Calculated properties

1. single Cu adatom on the Co(0001) surface alloy with 25 at.% Zn in the outermost layer: RPBE (remark: the added element's arrangement is assumed) nearest-neighbour distance to Co at the saddle point for the most facile hop 2.30 angstrom, elevation above the unadsorbed surface's outermost atom at the activated state of the easiest hop 1.67 angstrom, atoms-in-molecules (AIM) charge at the saddle point of the minimum-barrier hop 0.01 e, absolute value of the Hirshfeld-projected spin moment on the adatom, easiest-hop TS 0.02 μB